First-principles data

- Cr<sub>3</sub>Ir (#223), W<sub>Ir</sub>, substituted fraction x = 1/8: DFT (PBEsol) substitutional energy 0.81 eV
- Sn<sub>3</sub>Ge<sub>4</sub>Se<sub>2</sub>Te<sub>5</sub> (#8), Bi<sub>Sn</sub> (site 2 of 3), substituted fraction x = 1/9: hybrid DFT (HSE06) (remark: doubtful: it includes the strain energy of another functional's geometry) substitutional energy 0.59 eV
- Cu<sub>11</sub>Al (#189), Pd<sub>Cu</sub> (site 4 of 4), substituted fraction x = 1/33: DFT (PBEsol) substitutional energy -0.27 eV
- ZrS<sub>2</sub>I<sub>2</sub>, Cl<sub>I</sub> in a sheet, substituted fraction x = 1/12: DFT (r2SCAN) substitutional energy -0.97 eV
- Ga<sub>6</sub>P<sub>3</sub>As<sub>2</sub>Sb (#8), Ge<sub>As</sub> (site 2 of 2), substituted fraction x = 1/6: PET-MAD-S 1.6 (machine-learned potential) substitutional energy 1.13 eV
- CsRbSnI<sub>6</sub> (#216), Ga<sub>Sn</sub>, substituted fraction x = 1/4: DFT (LDA) substitutional energy 0.34 eV
- monoclinic WP<sub>2</sub>, Al<sub>W</sub>, substituted fraction x = 1/12: hybrid DFT (HSE06) substitutional energy 1.66 eV
- FeIr<sub>7</sub> (#139), Ru<sub>Fe</sub>, substituted fraction x = 1/4: hybrid DFT (HSE06) (remark: doubtful: it includes the strain energy of another functional's geometry) substitutional energy 0.76 eV
- Ti<sub>6</sub>PtSn<sub>2</sub> (#189), Pb<sub>Sn</sub>, substituted fraction x = 1/6: DFT (r2SCAN) substitutional energy 0.76 eV
- MnAl (#221), In<sub>Mn</sub>, substituted fraction x = 1/16: DFT (PBEsol) substitutional energy 1.96 eV
- Ca<sub>2</sub>Pd<sub>9</sub>Bi (#123), Pt<sub>Pd</sub> (site 1 of 4), substituted fraction x = 1/18: PET-OMat-S (machine-learned potential) substitutional energy 0.25 eV
- La<sub>5</sub>Ag<sub>4</sub>Al (#123), Si<sub>Al</sub>, substituted fraction x = 1/4: r²SCAN+D4 substitutional energy -0.47 eV
- AgNiTe2 (R-3m), Mg substituting for Ag, 1 in 7: PET-OMat-S (machine-learned potential) substitutional energy -0.94 eV
- A15 V<sub>3</sub>Ir (#223), Mg<sub>V</sub>, substituted fraction x = 1/24: hybrid DFT (HSE06) substitutional energy 1.82 eV
- NiAs-type ScTe, Hf<sub>Sc</sub>, substituted fraction x = 1/24: MACE-MPA-0 (machine-learned potential) substitutional energy 1.42 eV
- MoRu3Al2 (P4/mmm), Zn substituting for Al, 1 in 8: DFT (r2SCAN) substitutional energy 1.67 eV
- YCuSe2 (P21/c), Sr substituting for Y, 1 in 8: hybrid DFT (HSE06) (remark: doubtful: it includes the strain energy of another functional's geometry) substitutional energy 1.70 eV
- Pb4SnS3Se2 (Imm2), Bi substituting for Pb (site 4 of 4), 1 in 12: MS1 (remark: doubtful: it includes the strain energy of another functional's geometry) substitutional energy 1.02 eV
- SnSiGe<sub>2</sub> (#156), Sb<sub>Sn</sub> (site 1 of 4), substituted fraction x = 1/12: SevenNet-0 (machine-learned potential) substitutional energy 0.17 eV
- HfRhPtAl (#119), Ta<sub>Hf</sub>, substituted fraction x = 1/8: DFT (r2SCAN) substitutional energy 1.33 eV
- InGa<sub>4</sub>Al<sub>3</sub>As<sub>8</sub> (#6), Be<sub>Al</sub> (site 1 of 3), substituted fraction x = 1/6: DFT (PBEsol) substitutional energy 0.94 eV
- InGa4N5 (Imm2), As substituting for N (next to 2 Ga and 2 In), 1 in 15: hybrid DFT (HSE06) (remark: doubtful: it includes the strain energy of another functional's geometry) substitutional energy 2.46 eV
- CrCuAl<sub>2</sub> (#123), Mn<sub>Cr</sub>, substituted fraction x = 1/8: DFT (PBEsol) substitutional energy -0.36 eV
- KLiCu<sub>2</sub>Br<sub>4</sub> (#23), Zn<sub>Li</sub>, substituted fraction x = 1/4: r²SCAN+D3(BJ)-ATM substitutional energy 3.86 eV
- Ta<sub>2</sub>TiSiC<sub>4</sub> (#156), Sc<sub>Ta</sub> (site 1 of 2), substituted fraction x = 1/8: AM05 (remark: doubtful: it includes the strain energy of another functional's geometry) substitutional energy -0.67 eV
- NaBH3 (P-1), Li substituting for Na, 1 in 12: hybrid DFT (HSE06) substitutional energy 0.04 eV
- tetragonal rutile SnO<sub>2</sub>, Cu<sub>Sn</sub>, substituted fraction x = 1/8: r²SCAN+rVV10 substitutional energy 6.24 eV
- Pt<sub>5</sub>Al (#65), Co<sub>Pt</sub> (site 1 of 3), substituted fraction x = 1/30: hybrid DFT (HSE06) (remark: doubtful: it includes the strain energy of another functional's geometry) substitutional energy -1.17 eV
- ZrS (#109), Bi<sub>Zr</sub>, substituted fraction x = 1/18: r²SCAN+D3(BJ)-ATM substitutional energy 4.89 eV
- Y<sub>2</sub>Au<sub>2</sub>Pb (#136), Ag<sub>Pb</sub>, substituted fraction x = 1/8: MACE-MPA-0 (machine-learned potential) substitutional energy 0.33 eV
- PtAg2Cu3 (Pmmm), Zn substituting for Ag, 1 in 12: DFT (PBEsol) substitutional energy -0.94 eV
- W<sub>3</sub>Mo (#12), Pb<sub>Mo</sub>, substituted fraction x = 1/8: rev-vdW-DF2 (remark: doubtful: it includes the strain energy of another functional's geometry) substitutional energy 3.45 eV